DFT results

At the r²SCAN level, the neutral vanadium vacancy (site 2 of 3) in monoclinic V3HfO8 [Cm, no. 8] (36-atom supercell, referenced to the pure elements) (remark: doubtful) shows an energy of formation of 4.9 eV.
At the r2SCAN+SOC level, an Ag substitutional on Zn (5-fold site) in tetragonal Zn3PtBa [I4mm, no. 107] (on 1 of 15 sublattice sites) shows a density of states N(E) averaged over approximately EF ± 0.4 eV of 0.480 states/eV per atom.
According to r²SCAN, an orthorhombic Ni2RhNb(001) slab [Pmmn, no. 59] (4.6 Å slab) has a density of states N(E) averaged over approximately EF ± 0.2 eV of 0.742 states/eV per atom.
At the DFT-LDA level, a cubic BiAgSr(110) slab [F-43m, no. 216] (12.5 Å slab) shows an EA of 3.8 eV.
At the r²SCAN level, Cu3Sc2InO6 [C2/m] shows a V/N of 13 Å3/atom.
At the mBEEF level, orthorhombic WNb2Si6 [C222, no. 21] shows a density of states N(E) averaged over approximately EF ± 0.4 eV of 0.292 states/eV per atom.
At the PBEsol+D3 level, neutral Cu in an interstitial position in monoclinic Si4CGe3 [C2, no. 5] (64-atom supercell, referenced to the pure elements) (remark: doubtful: it includes the strain energy of another functional's geometry) shows an energy of formation of 1.3 eV.
At the GGA-PBEsol level, monoclinic Cu2MgSiSTe3 [Cm, no. 8] shows a harmonic mean of the directional hole effective masses of 0.293 m_e, a Hill-averaged shear modulus GH of 22.21 GPa, a Young's modulus E in the Hill approximation of 59.28 GPa, a Poisson's ratio (Voigt–Reuss–Hill average) of 0.334, a longitudinal wave velocity of the polycrystalline aggregate of 4.224 km/s and a vt (polycrystal) of 2.108 km/s.
At the GGA-PBEsol level, Zr2TeSe [Pmc21] shows a density of states N(E) averaged over approximately EF ± 0.4 eV of 0.439 states/eV per atom, a Hill-averaged shear modulus GH of 48.88 GPa, a Young's modulus E in the Hill approximation of 126.7 GPa, a max. Γ phonon freq. (computed cell) of 239.8 cm⁻¹, a Poisson's ratio (Voigt–Reuss–Hill average) of 0.296 and a longitudinal wave velocity of the polycrystalline aggregate of 4.793 km/s.
At the r²SCAN level, a Hf substitutional on Ti in hexagonal GaTi3Zr3Sb2 [P-62m, no. 189] (11.1% Hf doping) shows an a of 7.283 angstrom, a unit cell dimension c of 3.935 angstrom, an average bond length at the dopant site (12 nearest neighbors) of 3.048 angstrom and a per-atom volume change ΔV/V0 of 0.970 %.
At the AM05 level, the (100) surface of CdHg4Se2Te3 [I-4m2] (9.0 Å film) shows a surface energy σ of 0.2 J m⁻².
At the HSE level, orthorhombic Al3Zr2 [Fdd2, no. 43] shows a computed energy band gap of 0.0 eV.
According to MACE-MPA-0 (machine-learned potential), hexagonal InCuSc [P-62m, no. 189] has a V/N of 19 Å3/atom.
At the PBEsol+DMFT level, trigonal Sn3CuAuCo [P-3m1, no. 164] shows a maximum long-time d-shell magnetic moment in the paramagnetic phase of 0.180 Bohr magnetons, a largest instantaneous d-shell magnetic moment of 1.371 Bohr magnetons and an effective mass enhancement of 1.231.
According to BEEF-vdW, the neutral Mg vacancy in monoclinic ordered SrMg0.5Zn0.5Bi2 [C2, no. 5] (32-atom supercell, referenced to the pure elements) (remark: doubtful: it includes the strain energy of another functional's geometry) has an energy of formation of 0.8 eV.
At the HSE level, a Pd substitutional on Mg in antifluorite dimagnesium carbide (3.85% Pd doping) shows a net spin magnetic moment per cell of 2 Bohr magnetons and a maximum local spin moment of 0.499 Bohr magnetons.